DD-PBE0 on HSE06 geometries run on zinc blende SiC, gallium atom occupying a silicon lattice site, 3C polytype, charge 0, spin 1/2, about C3v symmetry, nucleus: Si with 4 C at 1.87 to 1.89 Å, 4.9 Å from the atom with the most spin, mean of 3 alike finished: spin-up minus spin-down electron count in the atom's Voronoi cell = 0.007 electrons
r²SCAN+rVV10 run on (101̄4)-oriented MgCl₂ surface, reaction Mg(SCH3)2* → Mg vacancy + Mg(SCH3)2(g) at a top Mg atom (originally bonded to 5 Cl), surface area of 1.56 nm² per cell (remark: not checked against measurements) finished: energy required for desorption of the etch product = 3.91 eV
rev-vdW-DF2//r²SCAN+rVV10 run on GaN (101̄0) facet with one Ga–NH₂ bond per top Ga and one N–H bond per top N, reaction N-H* + WF6 → N-WF5* + HF (first ligand exchange), in-plane supercell area of 0.99 nm² (remark: not checked against measurements; includes a rearrangement of the surface; other bonds change too) finished: pre-reaction adsorption energy (negative = energetically favorable) = -1.27 eV
HISS run on β-Si₃N₄, carbon atom occupying a silicon lattice site complexed with a carbon atom occupying a silicon lattice site, μ_tot(q = +1) = 1 μB, μ_tot(q = 0) = 0 μB, q = +1 in a metastable atomic configuration (remark: the pair isn't bound at some charges; such values missed their lab check) finished: lattice relaxation energy in charge state +1, starting from the relaxed structure of charge state 0 = 0.96 eV, HR factor, q = +1, starting at the q = 0 geometry = 13, ħΩ (charge +1, +1/0 configuration coordinate) = 68 meV, lattice relaxation energy in charge state 0, starting from the relaxed structure of charge state +1 = 1.01 eV, HR factor, q = 0, starting at the q = +1 geometry = 13, ħΩ (charge 0, +1/0 configuration coordinate) = 72 meV
optB88-vdW//rev-vdW-DF2 run on splitting of surface-bound Si₂H₆ into 2 surface-bound SiH₃ fragments on molybdenum(321) with a pre-existing bromine coverage of 6.3 atoms per nm², in-plane cell area 1.11 nm² (remark: the same calculation in rev-vdW-DF2 missed its lab check on clean surfaces' barriers; the barrier may be far too high, as the path may not begin at the reactant's lowest pose; the layer rearranges into a higher form than its reference, and a lower one may exist; only an estimate, as no saddle converged) finished: transition-state energy relative to the gas-phase reactant = -0.15 eV
r2SCAN run on fluorinated monoclinic HfO2(001), with 7.6 bridging F per nm², then modified (O replaced by 2 F: 0.9 per nm²), recoil ejection of HfF from the surface, kick along the outward normal to the group HfF as a whole with ligands that it shared with its neighbours, which has 5 Hf-O, 1 Hf-F and 1 F-Hf bonds to the surface and whose Hf lies 2.23 Å below the highest atom, 1.06 nm² cell at 0 K (remark: not checked against measurements) finished: E_removal (neutral HfF to infinite separation, unrelaxed) = 21.77 eV
r²SCAN+rVV10 on rev-vdW-DF2 geometries run on bare rutile TiO₂(110), ordered monolayer of the sulfonic acid C18H38O3S (R-SO3H → RSO3* + H*, R = octadecyl, H* on a surface anion), 2.61 molecules per square nanometre, with 1 in the computational cell (remark: this kind of calculation missed its lab check; sensitive to the slab's thickness; such changes were mostly too negative) finished: ΔΦ (vacuum level shift, no band bending) = -1.06 eV
r2SCAN run on Cu in No. 225, (111) cleavage through a layer of substitutional Ag on Cu sites, 1 Ag per 3 primitive in-plane unit cells (planar density 6.03 × 10¹⁴ cm⁻²), electrically neutral cell, fracture plane between layers initially 2.06 Å apart finished: rigid separation energy in the large-separation limit = 2.736 J m-2
G0W0@ωB97X-D3(BJ)//ωB97X-D3(BJ) run on gaseous SiCl(OH), name: chloro(hydroxo)silicon finished: IE of occupied level 1, numbered from the top with degenerate levels merged = 10.2 eV, IE of occupied level 2, numbered from the top with degenerate levels merged = 12.2 eV, IE of occupied level 3, numbered from the top with degenerate levels merged = 13.7 eV, IE of occupied level 4, numbered from the top with degenerate levels merged = 13.9 eV, IE of occupied level 5, numbered from the top with degenerate levels merged = 15.9 eV, IE of occupied level 6, numbered from the top with degenerate levels merged = 19.3 eV
PBEsol run on P21/c HfO₂ with 6.25% of the cations replaced by K, charge-balanced by O vacancies at 4.69% site concentration, zero external stress, random alloy modelled by one Hf₃₀K₂O₆₁ SQS (remark: not checked against measurements) finished: shortest lattice parameter of the pseudocubic cell = 5.098 Å, intermediate pseudocubic lattice constant = 5.196 Å, longest pseudocubic lattice constant = 5.297 Å
HSE06 on r²SCAN geometries run on amorphous ternary oxide containing indium and zinc in a mole ratio of 1 to 2, Zn atom (bonded to 4 O; 2.87 Å from the defect) at interstitial H (charge +1; as a hydroxyl; nearest metals Zn at 2.2 Å, In at 2.5 Å, In at 2.7 Å, Zn at 2.8 Å and Zn at 2.9 Å) (remark: such values missed their lab check; a learned potential made the glass) finished: C_Q(⁶⁷Zn) = 21.8 MHz
rev-vdW-DF2//r²SCAN+rVV10 run on NiSi(010) (Pnma, b < a and b < c) with 14.2 N atoms per nm² adsorbed on the clean surface, reaction 1/2 N2(g) → N(surface), surface area of 1.13 nm² per cell (remark: not checked against measurements; a rebuilt layer, which a real surface needn't reach; the starting surface has a lower form) finished: integral reaction energy at this coverage, averaged from zero coverage = -0.80 eV, interval-averaged reaction energy (coverage from 10.6/nm² to the current coverage) = -0.84 eV